Calculated properties

1. adsorbate-free Rh(111), N atom (bonded to 3 Rh of the surface) of reacted NF3 (split into N (on Rh) and 3 × F (on Rh)), adsorbed at an areal density of 1.01/nm²: r²SCAN+rVV10 (remark: other products may be lower) distance from N to the nearest surface Rh atom 1.87 angstrom, largest N(adsorbate)–Rh(surface) bond distance 1.89 angstrom, height h above the top non-H atom of the adsorbate-free slab 1.1 angstrom